We ran GGA-PBEsol on the hexagonal Mo₃InSe₃(0001) surface (No. 176) (4.5 Å film) and found that its mean NN distance is 2.566 angstrom, its film thickness (nucleus to nucleus) is 2.415 angstrom and its min. internuclear distance is 2.507 angstrom.

We ran GGA-PBEsol on the rutile GeO₂(101) surface (No. 136) (7.3 Å film) and found that its mean NN distance is 1.806 angstrom, its film thickness (nucleus to nucleus) is 6.714 angstrom and its min. internuclear distance is 1.771 angstrom.

When the orthorhombic PdSeS(010) surface (No. 29) (11.4 Å film) is calculated with GGA-PBEsol, the mean NN distance is 2.277 angstrom, the film thickness (nucleus to nucleus) is 9.456 angstrom and the min. internuclear distance is 2.216 angstrom.

When the (11-20) surface of In2AlSb3 (P3m1) (6.7 Å film) is calculated with LDA, the mean NN distance is 2.708 angstrom, the film thickness (nucleus to nucleus) is 5.135 angstrom and the min. internuclear distance is 2.617 angstrom.

We ran GGA-PBEsol on the (010) surface of Sb4SeTe5 (Cm) (6.3 Å film) and found that its mean NN distance is 2.799 angstrom, its film thickness (nucleus to nucleus) is 6.342 angstrom and its min. internuclear distance is 2.565 angstrom.

When the (100) surface of K2Na3Cl5 (I4/mmm) (6.3 Å film) is calculated with GGA-PBEsol, the mean NN distance is 2.828 angstrom, the film thickness (nucleus to nucleus) is 4.363 angstrom and the min. internuclear distance is 2.741 angstrom.

We ran GGA-PBEsol on the trigonal NbW₂(10-10) surface (No. 164) (11.7 Å film) and found that its mean NN distance is 2.640 angstrom, its film thickness (nucleus to nucleus) is 10.01 angstrom and its min. internuclear distance is 2.540 angstrom.

We ran GGA-PBE on the tetragonal IrPdGe(100) surface (No. 129) (9.7 Å film) and found that its mean NN distance is 2.466 angstrom, its film thickness (nucleus to nucleus) is 8.018 angstrom and its min. internuclear distance is 2.403 angstrom.